| compound | symmetry | case | functional | remark | result |
|---|---|---|---|---|---|
| Ti3Pd5 | P4/mmm | Au substituting for Pd (next to 5 Pd and 5 Ti), 1 in 20 | DFT (r2SCAN) | - | density of states within about 0.4 eV of the Fermi energy 0.696 states/eV per atom |
| 1T-PtSe2 | P-3m1 | neutral Pt vacancy, under +1.5% of biaxial strain in the (0001) plane, 27-atom cell | PBE+D3(BJ) | doubtful: the average over energy may be far from the value at the Fermi level itself, and can even change the other way | density of states within about 0.4 eV of the Fermi energy 0.298 states/eV per atom |
| monoclinic Nb₂Mo₂Se₅S | Pm, monoclinic | - | DFT-PBE | - | density of states within about 0.4 eV of the Fermi energy 0.453 states/eV per atom; enthalpy of mixing ΔH_mix from the P21/m end members NbMoSe₃ and NbMoS₃ 24.50 meV per atom |
| rhombohedral Hf₅ZrTiN₇ | R3m, rhombohedral | - | DFT (r2SCAN) | - | density of states within about 0.4 eV of the Fermi energy 0.315 states/eV per atom |